Simulation summary

* F-terminated Si(100)-(2×1) (one F per dimer atom), Si atom (in C6H16NSi; bonded to 2 H and N, and to F of the surface) of reacted SiH3(NiPr2) (split into C6H16FNSi (with F from the slab, with no bond to the surface) and H (on Si)), coverage 0.85 × 10¹⁴ cm⁻²: r2SCAN on r2SCAN+rVV10 geometries (remark: other products may be lower) Q_Bader of Si (ground state) 2.90 e, Bader charge of Si with the core hole (hole charge included) 2.50 e, gain in QTAIM electron population of the adsorbate due to the core hole (exaggerates the charge transfer) 0.17